Calculated properties

1. Ir substituting for one Al atom at a depth of 5.5 Å in Al-terminated γ-TiAl(110), indices of the four-atom cell: RPBE on rescaled rev-vdW-DF2 geometries (remark: the same calculation in rev-vdW-DF2 missed its lab check on pure metals) substitution energy (Ir taken from solid Ir, Al returned to solid Al) -0.98 eV
2. Si substituting for one Ni atom 1.7 Å beneath the (100) surface of ferromagnetic Ni: BEEF-vdW on rescaled rev-vdW-DF2 geometries (remark: the same calculation in rev-vdW-DF2 missed its lab check on pure metals) substitution energy (Si taken from solid Si, Ni returned to ferromagnetic solid Ni) -1.50 eV, segregation energy (from the like site 5.2 Å deep, negative if this site is favored) 0.02 eV